DFT results

With r2SCAN ΔSCF, we obtain for an O atom (neighbours Ga at 1.89 Å (which has 4 O), Zn at 1.95 Å (4 O), In at 2.18 Å (5 O), Zn at 2.21 Å (4 O); 2.48 Å from the defect) at an O vacancy holding one H (charge +1; as H on metal; the missing O was bonded to 1 Ga and 2 Zn; nearest metals Zn at 2.1 Å, Ga at 2.2 Å, Zn at 2.5 Å, Zn at 3.3 Å and Ga at 3.8 Å) in a-InGaZnO4 at a low density of 5.53 g/cm³ (remark: not checked against measurements; a learned potential made the glass; includes a lasting rearrangement of the glass; without the cell's charged background, about 0.2 eV higher per unit of positive charge) an O 1s core-level binding energy shift relative to the O average in the defect-free film of 0.65 eV.
With r2SCAN on HSE06 geometries, we obtain for a pair made of a C-on-Si substitution and a P-on-Si substitution (C_Si–P_Si) in β-Si3N4 (charge 0, spin 1/2, about C1 symmetry, nucleus: Si with 4 N at 1.72 to 1.76 Å, 2.73 Å from the atom with the most spin) (remark: the isotropic part lacks core polarization) an isotropic hyperfine interaction with the ²⁹Si nucleus of -50.1 MHz and a silicon-29 dipolar hyperfine coupling constant (A∥ − A_iso)/2 of -2.56 MHz.
Calculations on the reaction O-H* + GeCl4 → O-GeCl3* + HCl on amorphous SiO2 after drying, with exposed, strained Si and a free OH coverage of 1.4 per nm² (slab cell with a surface area of 1.45 nm²) with ωB97M-V//r2SCAN+rVV10 (remark: not checked against measurements; one patch of a glass that a learned potential made; the slab has a lower form) yield a ΔE_rxn (separated reactants → adsorbed products) of -0.40 eV, an overall energy change of reaction from isolated reactants to isolated products of -0.14 eV and a by-product desorption energy of 0.26 eV.
With rev-vdW-DF2, we obtain for Hf on W's site beside an adatom of H in free-standing monolayer 2H-WSe2 (remark: the same atoms are lower as another defect; such values missed their lab check) an E(−/0) - E_VBM of 0.50 eV, an E_CBM - E(−/0) of 1.10 eV and an ε(0/-1) vs. vacuum of -4.81 eV.
With HSE06 hybrid DFT, we obtain for the N_O defect in a-In-Ga-Zn-O with a cation ratio of In:Ga:Zn = 1:4:1 (at an O site with original Ga–O bond lengths of 1.81, 1.93 and 1.94 Å, E_F at the CBM, referenced to ½N2 and ½O2) (remark: a learned potential made the glass; not checked against measurements, and a related check on crystals missed; a single hole may be bound too weakly; one site in one model) a defect formation energy E^f[X^q] for q = 0 of 4.67 eV.
With HSE06 on r2SCAN geometries, we obtain for an O atom (bonded to 2 In and 2 Zn; 3.68 Å from the defect) at an O vacancy holding two H (charge +2; as one H on metal and a hydroxyl; the missing O was bonded to 3 In and 1 Zn; nearest metals Zn at 1.9 Å, In at 2.0 Å, In at 2.3 Å, In at 2.9 Å and Zn at 3.7 Å) in amorphous InGaZnO_x (In/Ga/Zn molar ratio 1/1/2) (remark: such values missed their lab check; a learned potential made the glass) a ¹⁷O NMR quadrupolar coupling parameter C_Q of -2.56 MHz.
With r2SCAN with semicore states, we obtain for an O atom (bonded to 1 In and 3 Zn at 1.91 to 2.16 Å) in amorphous ternary oxide containing indium and zinc in a mole ratio of 1 to 5 (defect-free quenched configuration #2) (remark: such values missed their lab check; a learned potential made the glass) a ¹⁷O NMR quadrupolar coupling parameter C_Q of -1.63 MHz.
Calculations on an In atom (neighbours O at 2.14, 2.15, 2.17, 2.20 and 2.20 Å; nearest metal In at 3.12 Å; 2.14 Å from the defect) at an O vacancy (charge +2; the missing O was bonded to 3 In; nearest metals In at 2.1 Å, In at 2.5 Å, In at 3.3 Å, In at 3.4 Å and In at 3.5 Å) in amorphous In2O3 (a-In2O3) with r2SCAN meta-GGA (remark: such values missed their lab check, which had only other elements; a learned potential made the glass; includes a lasting rearrangement of the glass; the sign means little, as η is near 1) yield a ¹¹⁵In quadrupolar coupling constant C_Q of 189 MHz and an EFG asymmetry parameter η of 0.96.
Calculations on SiI3OCH(CH3)2 adsorbed on Si-terminated C54-TiSi2(111) with rev-vdW-DF2 yield a d_min(I–Ti), adsorbate I to surface Ti of 3.18 Å, a C-C bond length of the adsorbed species of 1.52 Å, a d(C–O) in the adsorbate of 1.47 Å, a d(O–Si) in the adsorbate of 1.62 Å and a maximum Si–I bond distance in the adsorbate of 2.56 Å.
With HSE06+D3(BJ)//r2SCAN+rVV10, we obtain for a 6-atom Ti cluster on bare GaN(10-10) (lowest form found, unreacted with the surface) (remark: the same calculation in r2SCAN+rVV10 missed its lab check; a larger cell may hold a lower, longer shape; rests on an intact structure that is metastable against reacting with the surface) an E_b = [n E_adatom/slab − E_cluster/slab − (n − 1) E_slab]/n of 0.09 eV, an average energy per atom needed to remove all atoms of the cluster from the surface to vacuum as free atoms of 4.24 eV and an energy required to break up into separate 4- and 2-atom clusters on the surface of -0.25 eV.
With PBEsol (partly with r2SCAN force constants) + T-matrix and Boltzmann transport, we obtain for a Mo-on-Si substitution (Mo_Si) in 3C-SiC (No. 216) (neutral charge state, spin moment 2 μ_B, defect density 1×10²⁰ cm⁻³) (remark: the same calculation in r2SCAN missed its lab check; leaves out scattering by the defect's spin or reorientation; may not be converged in the phonon mesh; from a small supercell, whose images affect the defect strongly) a lattice thermal conductivity suppression (1 − κ_L/κ_L,0) at 300 K of 59 % and an additional thermal resistivity at 300 K of 2.9 m K/kW.
With r2SCAN meta-GGA, we obtain for two H trapped at one O vacancy in amorphous In–Ga–Zn–O with an In:Ga:Zn cation ratio of 2:1:3 (site mean) (remark: a learned potential made the glass; not checked against measurements; the RPA puts such levels lower in energy) an E_CBM - E(0/2+) of -0.87 eV and a thermodynamic transition level ε(+2/0) measured downwards from the CBM, after any downhill hop in each charge state of -0.85 eV.
With ωB97M-V/SMD//B3LYP-D4, we obtain for Ge–H bond cleavage in the germanium cluster model GeH(GeH3)2-H by OH⁻ in aqueous solution (microsolvated by 3 additional H2O, c(etchant) = 1 mol/L, direct path without an adduct) (remark: this method missed its lab check) a Gibbs energy change ΔG for forming the prereaction complex from the separated reactants at 25 °C of 34.0 kJ/mol, a relative Gibbs energy ΔG of the intermediate (bond cleaved, incoming group bound to the central atom, 25 °C, separated reactants as zero) of 115.2 kJ/mol, a ΔG of TS2 vs. separated reactants (H transfer, 25 °C) of 120.5 kJ/mol and a relative free energy of the product complex (PC) at 25 °C, with the sum of the isolated reactants set to zero of 21.3 kJ/mol.
With GGA-PBEsol, we obtain for RhGe4 (No. 152) (cell and coordinates from the r²SCAN meta-GGA) a product of bulk resistivity and electron mean free path for current along a, with constant mean free path of 38.7 ×10⁻¹⁶ Ω m², a c-axis ρ₀λ figure of merit in the constant-mean-free-path approximation of 20.4 ×10⁻¹⁶ Ω m² and a resistivity scaling figure of merit ρλ (constant-λ approximation, from orientation-averaged σ) of 29.8 ×10⁻¹⁶ Ω m².
Calculations on the removal of OH from gaseous CF3SO3H to leave CF3SO2 (parent molecule: trifluoromethanesulfonic acid) with ωB97M-V//ωB97X-D3(BJ) (remark: not checked against measurements) yield a BDE at 0 K of 3.73 eV.
With optB88-vdW on rev-vdW-DF2 geometries, we obtain for an ordered monolayer of the phosphonic acid C8H19O3P (R-PO(OH)2 → RPO3* + H2, R = octyl) on Ru(0001) (clean surface) (surface density 3.17 molecules per nm², 1 in each cell) (remark: not checked against measurements) an average reaction energy per adsorbate (uncoated surface and gas as reference, negative = favourable) of -2.68 eV.